Ca2TiRuO6 [I4/m] by SevenNet-0 (machine-learned potential) => lowest optical phonon frequency at Γ (imaginary shown as negative) -125.7 cm^-1
In2GaP3 [P3m1], +3.6% shear deformation between [1-100] and [11-20] by DFT (PBEsol) => theoretical smallest valence-to-conduction band gap at the same k-point 0.415 eV
VSn2S3Se3 [P3m1] by DFT-LDA => electronic DOS in a window of about ±0.2 eV centered on the Fermi energy 0.272 states/eV per atom, spin polarization near the Fermi level 68.58 %, maximum local spin moment 1.438 Bohr magnetons
w-aluminium nitride, in the GaN lattice by PW91 => theoretical energy band gap 3.28 eV; vs expt.: unstrained AlN (2H, P63mc): band gap 6.2 eV (300 K)